{"compound": "MgZrAuZn", "space_group": "F-43m", "system": "on the lattice of MgZrAuAg", "method": "r²SCAN", "remark": "without LO-TO splitting", "highest zone-center phonon frequency [cm-1]": 231}
{"compound": "Na7SbO6", "space_group": "R3, no. 146", "method": "r²SCAN+D3(BJ)-ATM", "remark": "without LO-TO splitting", "highest zone-center phonon frequency [cm-1]": 606}
{"compound": "AlGa5N6", "space_group": "Cmmm, no. 65", "method": "PBEsol", "remark": "without LO-TO splitting", "highest zone-center phonon frequency [cm-1]": 626}
{"compound": "Ga5NP4", "space_group": "R3m", "method": "r²SCAN", "remark": "without LO-TO splitting", "highest zone-center phonon frequency [cm-1]": 593}
{"compound": "CuCdAlS3", "space_group": "Cm", "system": "+2% biaxial strain in the (001) plane, other dimensions held", "method": "r²SCAN", "remark": "without LO-TO splitting", "highest zone-center phonon frequency [cm-1]": 452}
{"compound": "Y2Sc6O", "space_group": "Fm-3m", "method": "PBEsol", "remark": "without LO-TO splitting", "highest zone-center phonon frequency [cm-1]": 354}
{"compound": "Cu5Au3", "space_group": "Cmmm, no. 65", "system": "-1.2% (001) biaxial strain", "method": "r²SCAN", "remark": "without LO-TO splitting", "highest zone-center phonon frequency [cm-1]": 212}
{"compound": "GeClBr", "space_group": "C2/m, no. 12", "system": "P = 2 GPa", "method": "r²SCAN+rVV10", "remark": "without LO-TO splitting", "highest zone-center phonon frequency [cm-1]": 265}